Calculations on Cd on Ge's site in diamond-cubic Ge (space group Fd-3m) (at the measured lattice, charge 0, spin 1, about C3v symmetry, nucleus: Ge with 4 Ge at 2.45 Å, 6.12 Å from the atom with the most spin, mean of 6 alike) with PBEsol on HSE06 geometries (remark: probably depends on the cell's size; sensitive to the k-mesh; the isotropic part lacks core polarization) yield an isotropic ⁷³Ge hyperfine coupling a of -0.41 MHz and an axial ⁷³Ge hyperfine coupling b (A∥ = a + 2b) of -0.54 MHz.

Calculations on nickel incorporated on the silicon sublattice in zincblende SiGe (space group F-43m) (an ordered alloy, charge -1, spin 1/2, about Cs symmetry, nucleus: Ge with 1 Ni at 2.29 Å and 3 Si at 2.35 to 2.43 Å, 2.29 Å from the atom with the most spin) with r²SCAN on HSE06 geometries (remark: not the lowest state that a search found; not HSE06's ground state; the isotropic part lacks core polarization) yield an isotropic ⁷³Ge hyperfine coupling a of 10.1 MHz and an axial ⁷³Ge hyperfine coupling b (A∥ = a + 2b) of 1.95 MHz.

Calculations on technetium incorporated on the germanium sublattice in rutile GeO2 (space group P4_2/mnm) (charge +1, spin 1, about C2h symmetry, nucleus: Ge with 6 O at 1.87 to 1.95 Å, 3.48 Å from the atom with the most spin, mean of 2 alike) with PBEsol on HSE06 geometries (remark: the ground state is unsure; the isotropic part lacks core polarization) yield an isotropic ⁷³Ge hyperfine coupling a of -3.69 MHz and an axial ⁷³Ge hyperfine coupling b (A∥ = a + 2b) of -0.22 MHz.

With DD-PBE0 on HSE06 geometries, we obtain for a magnesium–germanium defect pair (Mg_Si–Ge_Si) in β-Si3N4 (charge -1, spin 1/2, about Cs symmetry, nucleus: Ge with 4 N at 1.81 to 1.82 Å, part of the defect, 1.82 Å from the atom with the most spin) (remark: the isotropic part lacks core polarization) an isotropic ⁷³Ge hyperfine coupling a of 15.3 MHz and an axial ⁷³Ge hyperfine coupling b (A∥ = a + 2b) of 0.53 MHz.